| formula | space group | functional | result |
|---|---|---|---|
| Y3Ga5O12 | Ia-3d | DFT-r2SCAN | average Bader volume of Y 12.0 Å^3; average Bader volume of Ga 8.0 Å^3; average Bader volume of O 13.0 Å^3 |
| C12H10Cl2N2S2 | P21/c | r²SCAN+rVV10 | electric field gradient (EFG) V_zz at nitrogen nuclei -8.61 ×10²¹ V/m²; EFG asymmetry parameter η at the N site 0.21; magnitude of C_Q(N) 4.25 MHz; highest N NQR frequency 3.41 MHz; electric field gradient (EFG) V_zz at sulfur nuclei 17.1 ×10²¹ V/m²; EFG asymmetry parameter η at the S site 0.65 |